beta-Si3N4, V_N, charge 0, spin 1/2, on the N site with 3 Si at a mean 1.73 Å, about Cs symmetry, nucleus: N with 3 Si at 1.73 to 1.76 Å, 4.25 Å from the atom with the most spin, mean of 2 alike
functional: HSE06
site-projected net spin of p character (PAW sphere): 0.011 electrons